Computed values

Formula & Symmetry & Case & Method & Remark & Surface energy [J/m2] \\
\hline
(110) NbAuAl surface & I4mm, #107 & 8.4 Å thick film & HSE06 & doubtful: it includes the strain energy of another functional's geometry & 1.63 \\
(100) SrPtAl$_2$Si surface & I4mm, #107 & 8.4 Å thick film & PET-OMAD-S (machine-learned potential) & - & 1.13 \\
K2NiF6 & Fm-3m & (110) surface, 11.4 Å film & HISS & doubtful: it includes the strain energy of another functional's geometry & 0.19 \\
(010) Sr$_2$AgAl surface & P2$_1$/m, #11 & 7.0 Å thick film & r2SCAN+SOC & - & 0.65 \\
(010) Ca$_3$Ag$_2$Ge$_4$ surface & C2/m, #12 & 6.5 Å thick film & MACE-MPA-0 (machine-learned potential) & - & 0.77 \\
Cd4HgSeTe4 & Cm & (010) surface, 4.5 Å film & PBEsol & - & 0.21 \\
(11-20) NbCoGe surface & P6$_3$mc, #186 & 8.0 Å thick film & r2SCAN-L & doubtful: it includes the strain energy of another functional's geometry & 2.30 \\
Zr3Ag5 & P4/mmm & (110) surface, 11.8 Å film & HSE06 & doubtful: it includes the strain energy of another functional's geometry & 1.27 \\
(001) Fe$_2$Pt$_2$Ni$_3$ surface & I4/mmm, #139 & 12.4 Å thick film & r²SCAN & doubtful: it includes the strain energy of another functional's geometry & 2.52 \\
(010) Y$_3$Cu$_4$Zn$_2$ surface & C2/m, #12 & 8.5 Å thick film & vdW-DF3-opt2 & doubtful: it includes the strain energy of another functional's geometry & 1.45 \\
(0001) Co$_2$Ni$_3$Cu surface & P-3m1, #164 & 18.2 Å thick film & SOGGA & doubtful: it includes the strain energy of another functional's geometry & 2.23 \\
(100) orthorhombic perovskite CaHfS$_3$ surface & - & 3.5 Å thick film & PET-MAD-S 1.6+D3(BJ) (machine-learned potential) & - & 1.17 \\